Within rev-vdW-DF2, the reaction acac* → CH3C(O)CHC(CH2)O* + H* on Ni/Si-terminated NiSi(010) (axes b < a < c) (acac: acetylacetonate) is found to have a breaking C-H bond distance at the TS of 1.65 angstrom, an imaginary frequency of the transition state (magnitude, rigid slab) of 913 1/cm, a net atomic Bader charges summed over the adsorbate in the transition state of -2.30 e and a change in forward activation energy on including zero-point energy of -0.16 eV.
the reaction CH3N* → CH2N* + H* on Si-terminated MnP-type RhSi(011) (axes b < a < c) was studied in rev-vdW-DF2, where its breaking C-H bond distance at the TS equals 1.54 angstrom, its imaginary frequency of the transition state (magnitude, rigid slab) equals 852 1/cm, its net atomic Bader charges summed over the adsorbate in the transition state equals -1.18 e and its change in forward activation energy on including zero-point energy equals -0.13 eV.
Within rev-vdW-DF2, CH2CHC(O)CHCHC* + O* → CH2CHC(O)CHCC* + OH* on Rh(211) is found to have a breaking C-H bond distance at the TS of 1.43 angstrom, a TS H···O distance (bond formation) of 1.24 angstrom, an imaginary frequency of the transition state (magnitude, rigid slab) of 1645 1/cm, a net atomic Bader charges summed over the adsorbate in the transition state of -1.45 e and a change in forward activation energy on including zero-point energy of -0.18 eV.
Within rev-vdW-DF2, the reaction Ir(MeCp)(chd)* → Ir(cyclo[C(CH2)CHCHCHCH])(chd)* + H* on Ir(111) precovered with 1.2 (MeCp) per nm² (1.61 nm² cell, chd: 1,3-cyclohexadiene) is found to have a breaking C-H bond distance at the TS of 1.45 angstrom, an imaginary frequency of the transition state (magnitude, rigid slab) of 842 1/cm, a net atomic Bader charges summed over the adsorbate in the transition state of 0.14 e and a change in forward activation energy on including zero-point energy of -0.14 eV.
surface decomposition of CH2C(C)CH2* to CH2C(C)CH* + H* on the Si termination of tetragonal-phase MoSi2(112) was studied in rev-vdW-DF2 (remark: the surface itself rearranges), where its breaking C-H bond distance at the TS equals 1.20 angstrom, its imaginary frequency of the transition state (magnitude, rigid slab) equals 452 1/cm, its net atomic Bader charges summed over the adsorbate in the transition state equals -2.78 e and its change in forward activation energy on including zero-point energy equals -0.09 eV.
CH3NH* → CH2NH* + H* on Mo(110) was studied in rev-vdW-DF2, where its breaking C-H bond distance at the TS equals 1.57 angstrom, its imaginary frequency of the transition state (magnitude, rigid slab) equals 902 1/cm, its net atomic Bader charges summed over the adsorbate in the transition state equals -0.62 e and its change in forward activation energy on including zero-point energy equals -0.15 eV.
Within rev-vdW-DF2, the Langmuir–Hinshelwood step cyclo[CH(O)CH2CH2CHCHCH](a) + O(a) → cyclo[CCH(O)CH2CH2CHCH](a) + OH(a) over Ru(10-11) is found to have a breaking C-H bond distance at the TS of 1.46 angstrom, a TS H···O distance (bond formation) of 1.32 angstrom, an imaginary frequency of the transition state (magnitude, rigid slab) of 1620 1/cm, a net atomic Bader charges summed over the adsorbate in the transition state of -1.49 e and a change in forward activation energy on including zero-point energy of -0.15 eV.
Within rev-vdW-DF2, the reaction CH2NH* → CHNH* + H* on Si-terminated TiSi(210) (axes b < c < a) is found to have a breaking C-H bond distance at the TS of 1.60 angstrom, an imaginary frequency of the transition state (magnitude, rigid slab) of 938 1/cm, a net atomic Bader charges summed over the adsorbate in the transition state of -1.39 e and a change in forward activation energy on including zero-point energy of -0.14 eV.